## (11-20) Hf4GaSnN2 surface [P-6m2], 4.8 Å slab
PET-OMAD-S (machine-learned potential) results
surface energy σ: 1.79 J/m^2

## RbTlAu2I4 [I222], (010) surface, 4.3 Å film
r2SCAN meta-GGA results
surface energy σ: 0.12 J/m^2

## (010) Ag2SiSeTe2 surface [Cmc21], 7.4 Å slab
DFT-LDA results
remark: doubtful: it includes the strain energy of another functional's geometry
surface energy σ: 0.22 J/m^2

## RbCo2Se2 [I4/mmm], (101) surface, 11.0 Å film
HSE06 hybrid DFT results
remark: doubtful: it includes the strain energy of another functional's geometry
surface energy σ: 0.25 J/m^2

## (100) BeHg2Te3 surface [Cmc21], 19.6 Å slab
HISS results
remark: doubtful: it includes the strain energy of another functional's geometry
surface energy σ: 0.16 J/m^2

## CoAsS [Pmn21], (010) surface, 4.5 Å film
HSE06 hybrid DFT results
remark: doubtful: it includes the strain energy of another functional's geometry
surface energy σ: 2.04 J/m^2

## (110) CoPd2 surface [Immm], 10.9 Å slab
AM05 results
remark: doubtful: it includes the strain energy of another functional's geometry
surface energy σ: 1.91 J/m^2

## (010) ScRhGe surface [Pnma], 4.1 Å slab
PET-OMat-S (machine-learned potential) results
surface energy σ: 1.49 J/m^2

## (100) ScTaCo2Bi2 surface [Pmn21], 6.4 Å slab
MACE-MPA-0 (machine-learned potential) results
surface energy σ: 1.20 J/m^2

## (010) Y2IrNi surface [P21/m], 4.1 Å slab
PET-OMat-S (machine-learned potential) results
surface energy σ: 1.25 J/m^2

## (100) TaIrO4 surface [C2/m], 5.9 Å slab
MACE-MPA-0 (machine-learned potential) results
surface energy σ: 0.93 J/m^2

## La3Zn2 [I4/mmm], (101) surface, 11.0 Å film
CHGNet 0.3.0 (machine-learned potential) results
surface energy σ: 0.58 J/m^2

## (100) K2HOBr surface [P21/m], 12.6 Å slab
DFT-LDA results
remark: doubtful: it includes the strain energy of another functional's geometry
surface energy σ: 0.27 J/m^2

## (110) PdCuZnAl surface [F-43m], 6.3 Å slab
r2SCAN meta-GGA results
surface energy σ: 1.36 J/m^2

## (11-20) CdHgSSe surface [P3m1], 8.5 Å slab
r2SCAN meta-GGA results
surface energy σ: 0.25 J/m^2

## (100) uranyl oxide surface [P212121], 5.2 Å slab
r2SCAN meta-GGA results
surface energy σ: 0.52 J/m^2